First-principles data

Calculations on CaNb2S6 (space group C2/m) (-2% uniaxial strain along [100]) with PET-OMat-S (machine-learned potential) yield a volume of 24.9 Å³/atom.
Calculations on CuCd2GaS4 (space group Pmn21) (on the lattice of CuCd2GaSe4) with r²SCAN yield a median energy of the optical transitions of 4.986 eV.
Calculations on Fe2Si (space group P-3m1) (+0.5% biaxial strain in the (0001) plane) with r²SCAN (remark: doubtful) yield a calculated band gap of 0.00 eV.
Calculations on RbKNaSb (space group P6_3mc, No. 186) with GGA-PBEsol yield a calculated smallest direct gap of 0.375 eV.
Calculations on CuSbTe (space group Pmn2_1, No. 31) with r2SCAN-L (remark: doubtful: it includes the strain energy of another functional's geometry) yield a formation energy of 0.01 eV/atom.
With GGA-PBEsol, we obtain for ZnGaAlS4 (space group I-4, No. 82) (biaxially strained by +2.4% in the (001) plane) a volume of 20.8 Å³/atom.
Calculations on MnPtGa2 (space group P4/mmm, No. 123) with MS2 (remark: not the ground state) yield a formation energy of -0.40 eV/atom.
With TM, we obtain for Mg2Ge3 (space group C2/m, No. 12) (remark: doubtful: it includes the strain energy of another functional's geometry) a formation energy of -0.03 eV/atom.
With TASK, we obtain for C10ZnMn2O10 (space group P-1, No. 2) a calculated band gap of 3.91 eV.
Calculations on Mg3S2Se (space group Cc, No. 9) with TM yield a volume of 23.5 Å³/atom.
With GGA-PBEsol, we obtain for CsLaZnF6 (space group P312, No. 149) a shear modulus (Hill average) of 8.75 GPa, a Young's modulus (Hill average) of 23.52 GPa, an elastic constant C11 of 49.82 GPa, an elastic constant C12 of 32.25 GPa and an elastic constant C13 of 16.59 GPa.
With PET-OMat-S (machine-learned potential), we obtain for MgHgSeTe (space group Pmm2, No. 25) (same cell size and shape as CdHgSeTe) (remark: without LO-TO splitting) a highest zone-center phonon of 235 cm-1.
Calculations on TiBiO3 (space group Pm-3m, No. 221) with GGA-PBEsol yield a lowest optical phonon at the zone centre (negative if imaginary) of -78.98 cm⁻¹.
With GGA-PBEsol, we obtain for LiHfRhGe (space group F-43m, No. 216) (remark: without LO-TO splitting) a highest zone-center phonon of 411 cm-1.
With rSCAN, we obtain for Sr2Ca2Sb2Se (space group I4/mmm, No. 139) (same cell size and shape as Sr2Ca2Sb2S) an electron effective mass of 0.27 m_e.
With r²SCAN, we obtain for AuRhSe2 (space group P6_3/mmc, No. 194) (remark: doubtful) a calculated smallest direct gap of 0.869 eV.
Calculations on Cd2GeSiN4 (space group I-42m) (+1.5% biaxial strain in the (001) plane) with PET-OMAD-S (machine-learned potential) yield an energy relative to the unstrained cell of 4.123 meV/atom and a mean in-plane stress, positive in tension of 3.471 GPa.
With HSE, we obtain for V2CrRh9 (space group P4/mmm) (remark: doubtful) a volume of 13.4 Å³/atom.
Calculations on Mg4PdPt2 (space group R-3m, No. 166) with GGA-PBEsol yield a lowest optical phonon at the zone centre (negative if imaginary) of 67.33 cm⁻¹.
With GGA-PBEsol, we obtain for NiV2Si2 (space group P4/mbm, No. 127) a density of states within about 0.2 eV of the Fermi level of 0.851 states/eV per atom.
Calculations on V3Nb2Al (space group P4/mmm, No. 123) with r²SCAN yield a bulk modulus of 167 GPa.
With GGA-PBEsol, we obtain for Ba2ScNbO6 (space group Amm2, No. 38) (biaxially strained by -3% in the (010) plane) a longest distance from Ba to its first shell of neighbours of 2.975 Å and a strain normal to the (010) plane of 1.912 %.
With GGA-PBEsol, we obtain for Ta2Ru4CoNi (space group P4/mmm) a density of states within about 0.2 eV of the Fermi level of 1.006 states/eV per atom.
Calculations on TaCo2Al5 (space group I4/mmm, No. 139) (at p = 3 GPa) with HISS+SOC yield a calculated band gap of 0.00 eV.
Calculations on Cd5MgS3Te3 (space group Cm, No. 8) with r²SCAN yield an electron effective mass of 0.14 m_e.
Calculations on SiBi4Se7 (space group P-3m1, No. 164) (biaxially strained by -3% in the (0001) plane) with rVV10 yield an energy relative to the unstrained cell of 13.82 meV/atom and a mean in-plane stress, positive in tension of -2.668 GPa.
With PET-OMat-S (machine-learned potential), we obtain for Mg3GaN3 (space group P6_3/mmc, No. 194) a shear modulus (Hill average) of 42.50 GPa, a Young's modulus (Hill average) of 110.3 GPa, an elastic constant C11 of 138.3 GPa, an elastic constant C12 of 69.10 GPa, an elastic constant C13 of 47.14 GPa and an elastic constant C33 of 220.7 GPa.
With PET-OMat-S (machine-learned potential), we obtain for Ti4CrNi3 (space group P4/mmm, No. 123) an elastic constant C44 of 43.35 GPa, a Poisson's ratio (Hill average) of 0.399, a longitudinal speed of sound in a polycrystal of 5.491 km/s, a transverse speed of sound in a polycrystal of 2.251 km/s and an elastic Debye temperature of 317.4 K.
With SCAN, we obtain for Mg4Pt2Ag (space group R-3m) (-0.8% biaxial strain in the (0001) plane) a calculated band gap of 0.00 eV.
Calculations on Sc3PtAu2 (space group P4/mmm) with OFR2 yield a density of states within about 0.2 eV of the Fermi level of 0.641 states/eV per atom.
Calculations on Hf2VS6 (space group R-3) (at 2 GPa) with OFR2 yield a calculated band gap of 0.00 eV.
With HSE, we obtain for In4SiO8 (space group C2/m) (at 16 GPa) a calculated band gap of 3.23 eV.